First-principles data

Compound; System; Method; Remark; Ti 2p3/2 core-level binding energy (CLBE, from the surface's pre-adsorption vacuum level, aligned to one measured peak) [eV]
hydroxylated anatase TiO2(001), with 4.7 terminal OH per nm²; "surface Ti atom (bonded to 5 O, and to Cl of the adsorbate; 1.6 Å below the adsorbate-free surface's top heavy atom; one of 3 alike) beside intact adsorbed ZrCl4, coverage 0.78 per nm²"; HSE06 ΔSCF on r2SCAN+rVV10 geometries; "its lab check passed, but had no case like this; the real surface's full reconstruction is left out; its calibration, in a metal, may not carry over; less sure, as electrons probably drifted into a level that the hole pulls down; less sure for a transition metal in a compound"; 463.68